DFT results

At the PBEsol on HSE06 geometries level, Rh_{Hf} in HfZrO₄ in #7 (polar orthorhombic phase, Hf and Zr in alternate (001) planes, charge -2, spin 1/2, about C1 symmetry, nucleus: Rh with 5 O at 2.08 to 2.26 Å, part of the defect and with the most spin) (remark: transition-metal guests' couplings missed their lab check; the orbital term is left out, and may be large) shows a Fermi contact hyperfine coupling of ¹⁰³Rh of -17.2 MHz and an anisotropic ¹⁰³Rh hyperfine constant b (A∥ = a + 2b) of -22.6 MHz.
According to r2SCAN on HSE06 geometries, Rh_{Ti} in rutile (TiO₂) (charge +1, spin 1, about Cs symmetry, nucleus: Rh with 6 O at 1.82 to 1.99 Å, part of the defect and with the most spin) (remark: transition-metal guests' couplings missed their lab check; the orbital term is left out, and may be large) has a Fermi contact hyperfine coupling of ¹⁰³Rh of 33.8 MHz and an anisotropic ¹⁰³Rh hyperfine constant b (A∥ = a + 2b) of -9.03 MHz.
According to HSE06 hybrid DFT, Rh_{Al} in corundum (Al₂O₃) (charge -1, spin 1/2, about C1 symmetry, nucleus: Rh with 6 O at 2.03 to 2.21 Å, part of the defect and with the most spin) (remark: transition-metal guests' couplings missed their lab check; the orbital term is left out, and may be large) has a Fermi contact hyperfine coupling of ¹⁰³Rh of 50.9 MHz and an anisotropic ¹⁰³Rh hyperfine constant b (A∥ = a + 2b) of -27.2 MHz.